Simulation summary

When Cl substituting for Se (site 5 of 7) in Hf3ZrSe7Te (space group P3m1) (1 in 21) is calculated with r2SCAN+D3(BJ), the substitutional energy is -0.31 eV.
We ran rVV10 on a Nb atom occupying a Hf lattice site in Hf2TiS2Se4 (space group P-3m1, no. 164) (1 of 8 replaced) and found that its substitutional energy is 1.57 eV.
When a Sb atom occupying a S lattice site in K2WO3S (space group P-1, no. 2) (1 of 4 replaced) is calculated with DFT-r2SCAN, the substitutional energy is 3.53 eV.
When Pb substituting for Cu in Cu3AsS4 (space group P-43m) (1 in 12) is calculated with SevenNet-l3i5 (machine-learned potential), the substitutional energy is 0.27 eV.
When a Cd atom occupying a Mg lattice site in Mg2C3 (space group C2/m, no. 12) (1 of 24 replaced) is calculated with r2SCAN+SOC, the substitutional energy is 2.20 eV.
We ran DFT (LDA) on a Na atom occupying a Hf lattice site in HfTiAl2 (space group P4/mmm, no. 123) (1 of 8 replaced) (remark: doubtful: it includes the strain energy of another functional's geometry) and found that its substitutional energy is 2.01 eV.
When a Zr atom occupying a Sc lattice site (site 2 of 3) in Sc5GaN6 (space group C2/m, no. 12) (1 of 15 replaced) is calculated with DFT (LDA) (remark: doubtful: it includes the strain energy of another functional's geometry), the substitutional energy is -0.08 eV.
When a Ga atom occupying a Pt lattice site (next to 6 Se) in Pt4S4Se3Te (space group P3m1, no. 156) (1 of 12 replaced) is calculated with r2SCAN+rVV10, the substitutional energy is -0.26 eV.
When a Co atom occupying a Pt lattice site in alpha-Pt2Si (1 of 16 replaced) is calculated with MACE-MPA-0 (machine-learned potential) (remark: doubtful: the cell's symmetry or starting geometry may have kept it from a lower structure), the substitutional energy is 0.78 eV.
When a Sc atom occupying a Bi lattice site in Bi2Ge3O9 (space group P6_3/m, no. 176) (1 of 4 replaced) is calculated with DFT-PBEsol, the substitutional energy is -4.66 eV.
When a Ti atom occupying a Nb lattice site (next to 2 As and 4 P) in TaNb3As2P2 (space group P1, no. 1) (1 of 9 replaced) is calculated with DFT-r2SCAN, the substitutional energy is -0.03 eV.
When Cu substituting for Al in Pt3Al (space group I4/mcm) (1 in 8) is calculated with DFT (LDA) (remark: doubtful: it includes the strain energy of another functional's geometry), the substitutional energy is 2.90 eV.